Simulation summary

## PdIn8 (I4/mmm)
PBEsol results
remark: doubtful
density of states N(E) averaged over approximately EF ± 0.2 eV: 0.467 states/eV per atom